When cubic ScNbRu4 [F-43m, cubic] is calculated with r2SCAN meta-GGA, the crystallographic density Dx is 9.537 g/cm³, the ⟨dNN⟩ is 2.698 Å, the cell length a is 7.228 Å and the average Ru-site bond length (6 nearest neighbors) is 2.555 Å.

When cubic LiScPtSn [F-43m, cubic] is calculated with HSE06 hybrid DFT, the theoretical E_gap is 1.11 eV.

We ran GFN1-xTB (tight binding) on eta-Ti3N2 (at 20 GPa) (remark: without LO-TO splitting) and found that its highest Γ-point phonon frequency is 475 cm-1.

We ran DFT-LDA on orthorhombic Ba2PtAu [Amm2, orthorhombic] (at 6 GPa) and found that its density of states N(E) averaged over approximately EF ± 0.2 eV is 0.533 states/eV per atom and its ⟨vF⟩ is 5.423 10⁵ m/s.

We ran r2SCAN meta-GGA on cubic Y2AgSi [Fm-3m, cubic] and found that its density of states N(E) averaged over approximately EF ± 0.2 eV is 0.716 states/eV per atom, its ⟨vF⟩ is 3.183 10⁵ m/s, its Voigt–Reuss–Hill shear modulus is 33.63 GPa, its aggregate Young's modulus Y (VRH) is 88.32 GPa, its elastic tensor component C11 is 110.8 GPa and its elastic tensor component C12 is 62.77 GPa.

We ran r2SCAN+D3(BJ) on trigonal MgZn5Te6 [P3m1, trigonal] and found that its harmonic mean of the directional hole effective masses is 0.308 m₀.

When monoclinic WTlOIBr3 [Cm, monoclinic] is calculated with rVV10, the cell volume per atom is 27.8 Å^3/atom.

When monoclinic AlIn2Se2S2 [C2/m, monoclinic] is calculated with HSEsol, the theoretical E_gap is 0.00 eV.

When cubic Nb3Pd [Pm-3n, cubic] is calculated with DFT (PBEsol), the density of states N(E) averaged over approximately EF ± 0.2 eV is 1.171 states/eV per atom, the Voigt–Reuss–Hill shear modulus is 76.37 GPa, the aggregate Young's modulus Y (VRH) is 203.6 GPa, the elastic tensor component C11 is 369.4 GPa, the elastic tensor component C12 is 120.5 GPa and the elastic tensor component C44 is 54.49 GPa.

We ran mBEEF on monoclinic InAlSe2 [Cc, monoclinic] and found that its cell volume per atom is 28.2 Å^3/atom.

We ran TM on Ta2NbSnS8 [Pmm2] (on the lattice of Ta2NbVS8) and found that its density of states N(E) averaged over approximately EF ± 0.4 eV is 0.498 states/eV per atom.

We ran DFT-LDA on tetragonal TiV2Ga4 [I4/mmm, tetragonal] and found that its cell volume per atom is 14.1 Å^3/atom.

When rhombohedral Sn2AsPS6 [R3, rhombohedral] is calculated with rVV10, the bulk elastic modulus is 26 GPa.

When tetragonal Zr3GeO8 [I-42m, tetragonal] (+2.25% shear strain between [001] and [110]) is calculated with HSE06+BSE, the lowest direct exciton binding energy is 0.562 eV, the E_opt (first bright exciton) is 5.493 eV and the refractive index at λ = 589 nm from the Bethe–Salpeter equation is 2.236.

We ran MACE-MPA-0 (machine-learned potential) on LaHf2Hg3In6 [C2/m] and found that its ΔHf is -0.18 eV atom⁻¹.

When GaAl3As4 [P-43m] is calculated with SCAN+rVV10, the cell volume per atom is 22.7 Å^3/atom.